{"compound": "tetragonal CrCu2S4", "space_group": "P-42m", "method": "mTASK", "remark": "doubtful", "directionally averaged hole effective mass (harmonic mean) [m₀]": 0.755}
{"compound": "tetragonal GeHfN2O", "space_group": "I4mm", "method": "r²SCAN", "directionally averaged hole effective mass (harmonic mean) [m₀]": 0.628}